Calculated properties

[PBEsol] Ba2GaIn4Zn3 (C222, #21): density of states within about 0.4 eV of the Fermi level = 0.384 states/eV per atom
[r²SCAN] Ca3MgPd8 (Cm, #8): density of states within about 0.4 eV of the Fermi level = 0.492 states/eV per atom
[HSE06] Al2C3Ti5 MAX phase, Ga replacing Al (Ga_Al), substituted fraction x = 1/8: density of states within about 0.4 eV of the Fermi level = 0.252 states/eV per atom
[PBEsol] Fe3Si (Fm-3m, #225), As replacing Fe (As_Fe) (next to 4 Fe and 4 Si), substituted fraction x = 1/24: density of states within about 0.4 eV of the Fermi level = 0.819 states/eV per atom, spin polarisation near the Fermi level = 14.33 %, net spin moment of the cell = 36.74 μB, largest spin moment on one atom = 2.524 μB
[PBEsol] Hf3NZn3 (Fd-3m, #227), Co replacing Zn (Co_Zn) (12-fold site), substituted fraction x = 1/12: density of states within about 0.4 eV of the Fermi level = 0.578 states/eV per atom
[WC] GaMoTa2 (P4/mmm, #123): density of states within about 0.4 eV of the Fermi level = 0.600 states/eV per atom
[r²SCAN+D3(BJ)] InPd2 (C2/m, #12), neutral Pd vacancy (V_Pd) (next to 5 In and 7 Pd), 36-atom host supercell: density of states within about 0.4 eV of the Fermi level = 0.318 states/eV per atom
[r²SCAN] AlLa6Y (P4/mmm, #123): density of states within about 0.4 eV of the Fermi level = 1.309 states/eV per atom
[MS0] Sr3Cu3Zn8 (Immm), Al substituting for Zn (4-fold site), 6.25% Al: density of states within about 0.4 eV of the Fermi level = 0.421 states/eV per atom
[HSE06] Nb2Ru (I4/mmm, #139), neutral N interstitial (N_i), 27-atom host supercell: density of states within about 0.4 eV of the Fermi level = 0.618 states/eV per atom
[PBEsol] La3ScO (Pm-3m), neutral La vacancy, 35-atom cell: density of states within about 0.4 eV of the Fermi level = 1.064 states/eV per atom
[HSE06] CsCl-type InRh, Pb replacing Rh (Pb_Rh), substituted fraction x = 1/16: density of states within about 0.4 eV of the Fermi level = 0.403 states/eV per atom
[HSE06] Co2AuTe4 (I41/amd), Mn substituting for Co, 1 in 8: density of states within about 0.4 eV of the Fermi level = 0.238 states/eV per atom, spin polarisation near the Fermi level = 7.38 %, net spin moment of the cell = 2.882 μB, largest spin moment on one atom = 4.055 μB
[optB86b-vdW] D88 Si3Ti5, Ru replacing Ti (Ru_Ti) (15-fold site), substituted fraction x = 1/20: density of states within about 0.4 eV of the Fermi level = 0.773 states/eV per atom
[PBEsol] Cr3HfN6Ti2 (P3m1, #156), Ni replacing Cr (Ni_Cr) (site 1 of 3), substituted fraction x = 1/12: density of states within about 0.4 eV of the Fermi level = 0.499 states/eV per atom, largest spin moment on one atom = 2.124 μB
[LDA+U] Cu2GeO6Si (Pmm2, #25): density of states within about 0.4 eV of the Fermi level = 0.385 states/eV per atom
[SOGGA] AuInPt6 (P4/mmm, #123): density of states within about 0.4 eV of the Fermi level = 0.842 states/eV per atom
[HSEsol] A15 SnTa3: density of states within about 0.4 eV of the Fermi level = 0.796 states/eV per atom
[HSE06] InIr7 (Fm-3m, #225), neutral In vacancy (V_In), 32-atom host supercell (remark: doubtful): density of states within about 0.4 eV of the Fermi level = 0.564 states/eV per atom
[PBEsol] Sn2Si2CGe3 (Cmm2), neutral Ge vacancy (next to 3 Si and 1 Sn), 32-atom cell: density of states within about 0.4 eV of the Fermi level = 0.225 states/eV per atom
[r²SCAN+D3(BJ)+SOC] Y8Sb3PTe4 (R-3m): density of states within about 0.4 eV of the Fermi level = 0.389 states/eV per atom
[HISS] As3Sr5 (P63/mcm, #193), La replacing Sr (La_Sr) (14-fold site), substituted fraction x = 1/30: density of states within about 0.4 eV of the Fermi level = 0.193 states/eV per atom
[r²SCAN] OY3 (R-3c, #167): density of states within about 0.4 eV of the Fermi level = 0.997 states/eV per atom
[PBEsol] NiSi (Pmmn, #59), In replacing Si (In_Si), substituted fraction x = 1/16: density of states within about 0.4 eV of the Fermi level = 0.269 states/eV per atom
[LDA] Ag6AuIn2 (C2/m, #12), neutral Ag-on-In antisite (Ag_In), 36-atom host supercell: density of states within about 0.4 eV of the Fermi level = 0.279 states/eV per atom
[PBEsol] As2Ga5InN4 (Cm, #8), neutral N vacancy (V_N) (site 2 of 4), 36-atom host supercell: density of states within about 0.4 eV of the Fermi level = 0.143 states/eV per atom
[optB88-vdW] Nb2PbSn3 (Fdd2, #43): density of states within about 0.4 eV of the Fermi level = 0.560 states/eV per atom
[PBEsol] Ti3Mo2Al (P4/mmm), neutral Al-on-Mo antisite, 24-atom cell: density of states within about 0.4 eV of the Fermi level = 0.919 states/eV per atom
[PBEsol] SSc5Se4 (I4/m, #87): density of states within about 0.4 eV of the Fermi level = 0.508 states/eV per atom
[r²SCAN+SOC] AgPd4Sc3 (R-3m, #166), Mg replacing Sc (Mg_Sc) (8-fold site), substituted fraction x = 1/12: density of states within about 0.4 eV of the Fermi level = 0.560 states/eV per atom
[r²SCAN+D3(BJ)] Mo3S8Ti (Pmm2, #25), neutral O interstitial (O_i), 24-atom host supercell: density of states within about 0.4 eV of the Fermi level = 0.222 states/eV per atom
[PBEsol] FeMn4Ni15 (P4/mmm, #123), Al replacing Ni (Al_Ni) (site 1 of 6), dopant: Al, 3.33%: density of states within about 0.4 eV of the Fermi level = 1.028 states/eV per atom, spin polarisation near the Fermi level = 5.54 %, net spin moment of the cell = 44.85 μB, largest spin moment on one atom = 3.162 μB